Simulation summary

formula & space group & theory & interband ε2 (0.5 eV) & interband ε2 (0.75 eV) & interband ε2 (1 eV) & interband ε2 (1.25 eV) & interband ε2 (1.5 eV) & interband ε2 (2 eV) \\
\hline
ZrTeSe & C2/m, monoclinic & r²SCAN+rVV10 & 0.53 & 2.0 & 5.5 & 15 & 22 & 14 \\
Ti-Rh-Ir compound Ti$_4$RhIr & C2/m, monoclinic & r²SCAN & 46 & 52 & 44 & 34 & 32 & 35 \\